Computed values

rSCAN gives VCoGe [F-43m] a calculated smallest direct gap of 1.597 eV.
HSE06 gives ordered Ag₂LiIn₀.₅Ga₀.₅ [No. 123] a lowest optical phonon at the zone centre (negative if imaginary) of 35.62 cm⁻¹.
SevenNet-0 (machine-learned potential) predicts that MoCu₃ [No. 59] (on the lattice of MoNi3) has a lowest optical phonon at the zone centre (negative if imaginary) of 86.83 cm⁻¹.
SCAN predicts that L12 PdCu₃ (at 3 GPa) has a calculated band gap of 0.00 eV. Measurements on PdCu3 (Fm-3m) at ambient pressure find a band gap of 0 eV (a metal, no gap).
r2SCAN predicts that Cs₅CuO₂Te [No. 123] (at 1.5 GPa) (remark: doubtful) has a mean electronic relative permittivity of 3.614 and a long-wavelength refractive index (mean over directions) of 1.901.
r2SCAN gives MgCd₂Te₃ [No. 9] a volume of 34.7 Å³ per atom.
HSE06 gives CrMo₃Ru₂ [No. 166] (remark: doubtful) a density of states within about 0.2 eV of the Fermi level of 0.518 states/eV per atom.
TM predicts that LaCu₂Ga₃ [No. 191] (+1.6% biaxial strain in the (10-10) plane) has a volume of 17.2 Å³ per atom.
PET-OMat-S (machine-learned potential) gives Hf₄IrAu [No. 123] (remark: without LO-TO splitting) a highest zone-center phonon of 172 cm⁻¹.
PBEsol predicts that SrNiCu2 [R3m] has a lowest optical phonon at the zone centre (negative if imaginary) of 65.37 cm⁻¹.
r2SCAN gives cubic spinel ZnGa₂O₄ (-1.5% uniaxial strain along [111]) a static dielectric constant of 10.4. As measured, ZnGa2O4 (spinel, Fd-3m) has a static permittivity of 9.8 (at 9 GHz, depends on ceramic density).
PBEsol predicts that ordered RbNa₀.₅Li₀.₅Se [No. 115] (on the lattice of Cs2NaLiSe2) has a calculated band gap of 1.90 eV.
N12 predicts that Ca₃Sn₂PbTe₆ [No. 12] has a formation energy of -0.86 eV per atom.
CHGNet 0.3.0 (machine-learned potential) gives MgSe [No. 136] (+1.6% biaxial strain in the (100) plane, other dimensions held) an energy relative to the unstrained cell of 3.601 meV/atom and a mean in-plane stress, positive in tension of 1.774 GPa.
SevenNet-0+D3(BJ) (machine-learned potential) gives Ba₂HfS₄ [No. 139] (-2.25% biaxial strain in the (001) plane) a volume of 26.4 Å³ per atom.
r2SCAN predicts that beta-cristobalite SiO₂ [No. 122] has a lowest optical phonon at the zone centre (negative if imaginary) of 141.6 cm⁻¹.
TM predicts that Au₂ZnSiS₂Te₂ [No. 5] (remark: doubtful: the cell isn't fully relaxed) has a volume of 25.7 Å³ per atom.
PBEsol+DMFT predicts that B19 TiPt [No. 51] (+3.38% shear strain between [100] and [010]) has a largest lasting moment of a d shell in the paramagnet of 0.213 μB, a largest instantaneous moment of a d shell of 1.615 μB and a mass enhancement of the quasiparticles of 1.207.
rMS-RPBEl gives ZrCu₂Cd [No. 225] (on the lattice of ZrCu2Ga) a density of states within about 0.2 eV of the Fermi level of 0.324 states/eV per atom and a mean Fermi velocity of 5.892 10⁵ m/s.
LDA gives In2TlAl2Sb5 [Imm2] a volume of 32.0 Å³ per atom.
PBEsol predicts that ordered Na₀.₅Li₀.₅TaS₂ [No. 164] (-1.5% biaxial strain in the (0001) plane, other dimensions held) (remark: without LO-TO splitting) has a highest zone-center phonon of 453 cm⁻¹.
vdW-DF3-opt2 predicts that NbTa₂ [No. 227] has a volume of 18.6 Å³ per atom.
HSE06+BSE predicts that AlAsO4 [P3121] has a binding energy of the lowest direct exciton of 1.703 eV, an energy of the lowest bright exciton of 5.122 eV and a refractive index at 589 nm with excitons of 1.660. Experiment gives AlAsO4 (P3121) a refractive index of 1.596 (trigonal, at 589.6 nm).
PBEsol predicts that GaAl2B2N5 [R3m] has a volume of 8.8 Å³ per atom.